Task: estimate the HSE result for a neutral Fe-on-Cu antisite in Al2CuRh2FeTi2 in P-4m2 (supercell of 32 atoms).
Answer: density of states N(E) averaged over approximately EF ± 0.4 eV 0.208 states/eV per atom

Q: What does r²SCAN give for a neutral vacant Cu site (site 4 of 4) in Cu5NiPt2 in Pmmm (supercell of 32 atoms)?
A: The density of states N(E) averaged over approximately EF ± 0.4 eV is 0.840 states/eV per atom.

Task: estimate the r2SCAN+rVV10 result for Sn6Fe4Mg in I-42m.
Answer: density of states N(E) averaged over approximately EF ± 0.4 eV 0.563 states/eV per atom, spin polarization near the Fermi level -21.60 % and largest local spin magnetic moment μ_spin 2.412 μB

Task: estimate the DFT-LDA result for Ir-site Co in Ir2Ca3Ge4 in C2/m (site fraction 1/8).
Answer: density of states N(E) averaged over approximately EF ± 0.4 eV 0.435 states/eV per atom

Q: What does HSE give for a neutral Zn-on-Au antisite (site 1 of 3) in GaZn3Au4Sr2 in P-4m2 (supercell of 30 atoms)?
A: The density of states N(E) averaged over approximately EF ± 0.4 eV is 0.360 states/eV per atom.

Q: What does HSE give for WHf11O3 in P-1 (intermediate pair configuration)?
A: The density of states N(E) averaged over approximately EF ± 0.4 eV is 0.420 states/eV per atom.

Q: What does DFT-LDA give for a neutral Al-on-Sn antisite (site 3 of 4) in Sn5AlMn6Zr in P-6m2 (supercell of 39 atoms)?
A: The density of states N(E) averaged over approximately EF ± 0.4 eV is 0.788 states/eV per atom, the spin polarization near the Fermi level is 17.82 % and the largest local spin magnetic moment μ_spin is 2.039 μB.

Q: What does HSE give for a neutral Ta vacancy in Ti3Ta2Ge3 in P63/mcm (32-atom cell)?
A: The density of states N(E) averaged over approximately EF ± 0.4 eV is 0.485 states/eV per atom.

Task: estimate the r²SCAN result for Mn-site Cr in tetragonal spinel V2MnO4 in I41/amd (site fraction 1/4) (remark: not the ground state).
Answer: density of states N(E) averaged over approximately EF ± 0.4 eV 0.413 states/eV per atom, spin polarization near the Fermi level 98.86 %, net spin magnetisation per cell 35 μB and largest local spin magnetic moment μ_spin 4.169 μB

Q: What does GGA-PBEsol give for a neutral vacant Si site (next to 4 Si, 2 Ti and 2 V) in VTi2ZrSi8 in Amm2 (supercell of 36 atoms)?
A: The density of states N(E) averaged over approximately EF ± 0.4 eV is 0.329 states/eV per atom.

Q: What does SCAN+rVV10 give for AlHf2N in R-3m?
A: The density of states N(E) averaged over approximately EF ± 0.4 eV is 0.338 states/eV per atom.

Q: What does rev-vdW-DF2 give for a neutral vacant Sn site (4-fold site) in Sn3AgRh4Sr2 in P-4m2 (supercell of 30 atoms)?
A: The density of states N(E) averaged over approximately EF ± 0.4 eV is 0.517 states/eV per atom.